Calculated properties

* rhombohedral Ca4Ag2AuIn (No. 166): r2SCAN lightness (L*) 75, color coordinate a* 20, b* value 10, CIE 1976 a,b chroma 22
* rhombohedral Cs3Cu3As2 (No. 166): r2SCAN+SOC valence-band spin-splitting energy 0.00 meV, spin-splitting coefficient αVB 0.00 eV Å, energy separation of the spin-split conduction bands 0.00 meV, spin-splitting strength α in the conduction band 0.00 eV Å